Simulation summary

compound & space group & case & functional & remark & result & lab value \\
\hline
InGa$_{2}$AlAs$_{4}$ & I$\bar{4}$, No. 82 & - & HSE & - & calculated band gap 1.5 eV & - \\
C14H8Hg2I4S6 & P-1 & - & optB88-vdW & - & calculated band gap 1.8 eV & - \\
Mo3RuIrPt & Amm2 & - & PET-OMat-S (machine-learned potential) & without LO-TO splitting & highest zone-center phonon 232 cm⁻¹ & - \\
HfMoS$_{2}$Te$_{2}$ & P$\bar{6}$m2, No. 187 & - & r²SCAN+rVV10 & - & density of states within about 0.2 eV of the Fermi level 0.549 states/eV per atom & - \\
zinc-blende tin carbide & - & - & GGA-PBEsol & - & volume 16 Å³ per atom & - \\
HfNi$_{2}$As$_{2}$ & I4/mmm, No. 139 & - & PBEsol+DMFT & - & largest lasting moment of a d shell in the paramagnet 0.048 μB; largest instantaneous moment of a d shell 0.965 μB; mass enhancement of the quasiparticles 1.172 & - \\
BaCrS$_{2}$ & P4/nmm, No. 129 & -3% biaxial strain in the (001) plane & WC & - & magnetic moment 1.0 μB per atom & - \\
MoRu2Zn & Fm-3m & - & r²SCAN & - & density of states within about 0.2 eV of the Fermi level 0.208 states/eV per atom; mean Fermi velocity 4.704 10⁵ m/s; shear modulus (Hill average) 107.0 GPa; Young's modulus (Hill average) 282.9 GPa; elastic constant C11 382.1 GPa; elastic constant C12 205.1 GPa & - \\
Mg$_{4}$Ge$_{3}$Se$_{5}$Te$_{2}$ & R3m, No. 160 & -3% biaxial strain in the (0001) plane & mBEEF & - & electron effective mass 0.27 electron masses & - \\
TaNbReS$_{6}$ & Cm, No. 8 & - & DFT-LDA & - & density of states within about 0.2 eV of the Fermi level 0.318 states/eV per atom & - \\
L10 PtNi & - & - & HSE & - & magnetic moment 0.7 μB per atom & PtNi (disordered, Fm-3m): saturation moment per atom = 0.25 μB (disordered, vibrating sample magnetometer) \\
dimanganese boride & I4/mcm, No. 140 & +3% biaxial strain in the (001) plane & GGA-PBEsol & - & calculated band gap 0.0 eV & unstrained Mn2B (phase not stated): band gap = 0 eV (a metal, no gap) \\
Pt3Ir2Co5 & P3m1 & +2.25% biaxial strain in the (0001) plane & optB88-vdW & - & magnetic moment 0.9 μB per atom & - \\
Ga$_{6}$S$_{2}$Se$_{2}$Te$_{5}$ & C2/m, No. 12 & - & HSE06+D3(BJ) & - & calculated band gap 0.0 eV & - \\
MgAg$_{2}$SiSSe$_{3}$ & Cm, No. 8 & - & HSE & - & calculated band gap 1.9 eV & - \\
CuGeBi$_{2}$ & I$\bar{4}$2d, No. 122 & - & r²SCAN & - & density 7.761 g/cm³; mean distance to the nearest neighbour 2.644 Å; lattice constant a 6.253 Å; lattice constant c 12.13 Å; mean distance from the Cu site to its 4 nearest neighbours 2.604 Å & - \\